According to HSE06+D3, Cu3AsO4 (Cm) (non-spin-polarized) has a calculated Eg^dir of 1.25 eV and a calculated density of 5.91 g/cm³.

At the r2SCAN level, Hf2TiO6 (Pbcn) shows a compression modulus of 170 GPa.

At the r2SCAN level, Mg9S8Cl14 (P-1) shows a shear modulus of 10 GPa and a modulus of elasticity in tension of 26 GPa.

According to r2SCAN, Ta4Rh9Pt7 (P4/mmm) (remark: the magnetic order is undecided) has a largest atom-resolved magnetic moment of 0.11 μ_B, a magnetisation μ0M of 0.02 T, a spin polarization ratio at the Fermi energy (absolute value) of 1 % and an energy gain of the FM state over the most stable alternative spin configuration of 0.0 meV per magnetic atom.

At the r2SCAN+rVV10 level, NaLi3TiTeSe3 (P21) shows a magnetization M of 0.00 μB per atom.

At the the study of doping limits (r2SCAN+rVV10, against HSE06's band edges) level, BSe (R-3m) shows an n-type doping limit below the conduction band minimum of 0.10 eV.

According to r2SCAN+rVV10, a (001)-oriented surface of Cd14SnTe16 (P-42m) has a γ_surf of 0.46 J m-2.

According to r2SCAN+rVV10, Tl2Cu2SnSe4 (Ibam) has a cell volume per atom of 24.8 Å3/atom.